Computed values

According to optB86b-vdW, tetragonal InNaSe [#123] (remark: doubtful) has a density of states within about 0.2 eV of the Fermi energy of 0.341 states/eV per atom.